Computed values

With ωB97X-D3(BJ), we obtain for gas-phase silyl group transfer between RhCl3 and SiH2Cl2 producing Rh(SiHCl2)Cl2 and HCl a newly formed H–Cl bond distance in product 2 of 1.28 angstrom and a MBO of the newly formed H–Cl bond in product 2 of 0.99.